crystal & system & functional & remark & chemical shift ΔE$_{b}$ of the O 1s photoelectron line, referred to O attached to H and a second O in gas-phase H$_{2}$O$_{2}$ [eV] \\
\hline
bare amorphous InGaZnO4 & O atom (bonded to H and O, and to Zn of the surface; donating an H bond to O) of intact adsorbed H2O2, coverage 0.86 per nm² & PBEsol ΔSCF on r²SCAN+rVV10 geometries & not checked against measurements; one small patch, and a learned potential made the glass; at best metastable, as a reacted form is lower; less sure, as electrons probably drifted into a level that the hole pulls down & -1.53 \\